wurtzite GaN (space group P63mc), Pt on Ga's site, net spin 2 μB at charge +1 and 3 μB at charge 0
functional: DFT (r2SCAN)
remark: such values missed their lab check
energy released on relaxing charge state +1 from the equilibrium geometry of charge state 0 to its own: 0.44 eV
Huang–Rhys factor on the q = +1 potential energy surface, starting from the q = 0 structure: 13
effective vibrational quantum ħΩ at charge +1 along the generalized coordinate Q between charge states +1 and 0: 27 meV
energy released on relaxing charge state 0 from the equilibrium geometry of charge state +1 to its own: 0.53 eV
Huang–Rhys factor on the q = 0 potential energy surface, starting from the q = +1 structure: 15
effective vibrational quantum ħΩ at charge 0 along the generalized coordinate Q between charge states +1 and 0: 29 meV

4H-carborundum, molybdenum interstitial defect (Mo<sub>i</sub>), net spin 1 μB at charge +1 and 0 μB at charge 0
functional: hybrid DFT (HSE06)
remark: such values missed their lab check
energy released on relaxing charge state +1 from the equilibrium geometry of charge state 0 to its own: 0.40 eV
Huang–Rhys factor on the q = +1 potential energy surface, starting from the q = 0 structure: 7.6
effective vibrational quantum ħΩ at charge +1 along the generalized coordinate Q between charge states +1 and 0: 45 meV
energy released on relaxing charge state 0 from the equilibrium geometry of charge state +1 to its own: 0.36 eV
Huang–Rhys factor on the q = 0 potential energy surface, starting from the q = +1 structure: 6.6
effective vibrational quantum ħΩ at charge 0 along the generalized coordinate Q between charge states +1 and 0: 47 meV

m-hafnium dioxide, rhodium replacing hafnium (Rh<sub>Hf</sub>), net spin 1 μB at charge 0 and 0 μB at charge -1
functional: hybrid DFT (HSE06)
remark: such values missed their lab check
energy released on relaxing charge state 0 from the equilibrium geometry of charge state -1 to its own: 0.79 eV
Huang–Rhys factor on the q = 0 potential energy surface, starting from the q = -1 structure: 15
effective vibrational quantum ħΩ at charge 0 along the generalized coordinate Q between charge states 0 and -1: 44 meV
energy released on relaxing charge state -1 from the equilibrium geometry of charge state 0 to its own: 0.83 eV
Huang–Rhys factor on the q = -1 potential energy surface, starting from the q = 0 structure: 16
effective vibrational quantum ħΩ at charge -1 along the generalized coordinate Q between charge states 0 and -1: 45 meV

quartz (silicon dioxide) (space group P3<sub>2</sub>21, trigonal), vacancy–boron defect pair (Vac<sub>O</sub>–B<sub>Si</sub>), net spin 1 μB at charge 0 and 0 μB at charge -1
functional: HISS
remark: the pair isn't bound at some charges; such values missed their lab check
energy released on relaxing charge state 0 from the equilibrium geometry of charge state -1 to its own: 3.24 eV
energy released on relaxing charge state -1 from the equilibrium geometry of charge state 0 to its own: 1.94 eV

c-elemental silicon, chlorine–antimony defect pair (Cl<sub>i</sub>–Sb<sub>Si</sub>), net spin 1 μB at charge +1 and 0 μB at charge 0, in a metastable form at charge +1
functional: hybrid DFT (HSE06)
remark: it has rearranged away from the named sites; one charge is never the lowest (negative U); the pair isn't bound at some charges; such values missed their lab check
energy released on relaxing charge state +1 from the equilibrium geometry of charge state 0 to its own: 0.15 eV
Huang–Rhys factor on the q = +1 potential energy surface, starting from the q = 0 structure: 13
effective vibrational quantum ħΩ at charge +1 along the generalized coordinate Q between charge states +1 and 0: 12 meV
energy released on relaxing charge state 0 from the equilibrium geometry of charge state +1 to its own: 0.16 eV
Huang–Rhys factor on the q = 0 potential energy surface, starting from the q = +1 structure: 13
effective vibrational quantum ħΩ at charge 0 along the generalized coordinate Q between charge states +1 and 0: 12 meV

beta-trisilicon tetranitride, vacancy–silicon defect pair (Vac<sub>N</sub>–Si<sub>N</sub>), on the N site with 3 Si neighbours at a mean 1.74 Å and the N site with 3 Si neighbours at a mean 1.74 Å, net spin 0 μB at charge 0 and 1 μB at charge -1, in a metastable form at charge 0
functional: hybrid DFT (HSE06)
remark: one charge is never the lowest (negative U); such values missed their lab check
energy released on relaxing charge state 0 from the equilibrium geometry of charge state -1 to its own: 0.72 eV
Huang–Rhys factor on the q = 0 potential energy surface, starting from the q = -1 structure: 17
effective vibrational quantum ħΩ at charge 0 along the generalized coordinate Q between charge states 0 and -1: 33 meV
energy released on relaxing charge state -1 from the equilibrium geometry of charge state 0 to its own: 0.75 eV
Huang–Rhys factor on the q = -1 potential energy surface, starting from the q = 0 structure: 19
effective vibrational quantum ħΩ at charge -1 along the generalized coordinate Q between charge states 0 and -1: 31 meV

beta-Ga2O3 (space group C2/m), interstitial C, net spin 1 μB at charge -1 and 0 μB at charge -2
functional: hybrid DFT (HSE06)
remark: such values missed their lab check
energy released on relaxing charge state -1 from the equilibrium geometry of charge state -2 to its own: 1.18 eV
Huang–Rhys factor on the q = -1 potential energy surface, starting from the q = -2 structure: 24
effective vibrational quantum ħΩ at charge -1 along the generalized coordinate Q between charge states -1 and -2: 42 meV
energy released on relaxing charge state -2 from the equilibrium geometry of charge state -1 to its own: 1.25 eV
Huang–Rhys factor on the q = -2 potential energy surface, starting from the q = -1 structure: 24
effective vibrational quantum ħΩ at charge -2 along the generalized coordinate Q between charge states -1 and -2: 47 meV

cubic gallium(III) phosphide, oxygen replacing phosphorus (O<sub>P</sub>), net spin 0 μB at charge +1 and 1 μB at charge 0
functional: DFT (r2SCAN)
remark: this level is far from its measurements; such values missed their lab check
energy released on relaxing charge state +1 from the equilibrium geometry of charge state 0 to its own: 0.38 eV
Huang–Rhys factor on the q = +1 potential energy surface, starting from the q = 0 structure: 23
effective vibrational quantum ħΩ at charge +1 along the generalized coordinate Q between charge states +1 and 0: 16 meV
energy released on relaxing charge state 0 from the equilibrium geometry of charge state +1 to its own: 0.27 eV
Huang–Rhys factor on the q = 0 potential energy surface, starting from the q = +1 structure: 17
effective vibrational quantum ħΩ at charge 0 along the generalized coordinate Q between charge states +1 and 0: 15 meV

alpha-aluminium oxide, bromine replacing oxygen (Br<sub>O</sub>), net spin 1 μB at charge +4 and 2 μB at charge +3, in a metastable form at charge +3
functional: DD-r²SCAN
remark: it has rearranged away from the named sites; one charge is never the lowest (negative U); the spin is unsure; an unsure charge correction; such values missed their lab check
energy released on relaxing charge state +4 from the equilibrium geometry of charge state +3 to its own: 2.35 eV
Huang–Rhys factor on the q = +4 potential energy surface, starting from the q = +3 structure: 44
effective vibrational quantum ħΩ at charge +4 along the generalized coordinate Q between charge states +4 and +3: 48 meV
energy released on relaxing charge state +3 from the equilibrium geometry of charge state +4 to its own: 2.52 eV
Huang–Rhys factor on the q = +3 potential energy surface, starting from the q = +4 structure: 86
effective vibrational quantum ħΩ at charge +3 along the generalized coordinate Q between charge states +4 and +3: 26 meV

baddeleyite (zirconium oxide), ruthenium replacing zirconium (Ru<sub>Zr</sub>), net spin 2 μB at charge +2 and 3 μB at charge +1
functional: DD-r²SCAN
remark: the spin is unsure; a lower electronic state was found; from an extrapolated curve; such values missed their lab check
energy released on relaxing charge state +2 from the equilibrium geometry of charge state +1 to its own: 1.11 eV
Huang–Rhys factor on the q = +2 potential energy surface, starting from the q = +1 structure: 28

InGaZnO4 (space group P2/m), N on O's site next to a vacancy of O, with its cations ordered, on the O site with 2 Ga + 2 Zn neighbours at a mean 1.99 Å and the O site with 2 Ga + 2 Zn neighbours at a mean 2.03 Å, net spin 1 μB at charge 0 and 0 μB at charge -1
functional: DFT (r2SCAN)
remark: one charge is never the lowest (negative U); one charge would lose its carrier to a band; from an extrapolated curve; such values missed their lab check
energy released on relaxing charge state -1 from the equilibrium geometry of charge state 0 to its own: 0.80 eV
Huang–Rhys factor on the q = -1 potential energy surface, starting from the q = 0 structure: 31

wurtzite zinc(II) oxide, lithium replacing zinc (Li<sub>Zn</sub>), net spin 1 μB at charge 0 and 0 μB at charge -1
functional: hybrid DFT (HSE06)
remark: this level is far from its measurements; from an extrapolated curve; such values missed their lab check
energy released on relaxing charge state 0 from the equilibrium geometry of charge state -1 to its own: 0.44 eV
Huang–Rhys factor on the q = 0 potential energy surface, starting from the q = -1 structure: 14